Simulation summary

Compound & Space group & Method & Remark & Highest optical phonon frequency at Γ [cm⁻¹] \\
\hline
Ag2 Cl6 Ge1 Pb1 & R3 & MACE-MPA-0 (machine-learned potential) & without LO-TO splitting & 247 \\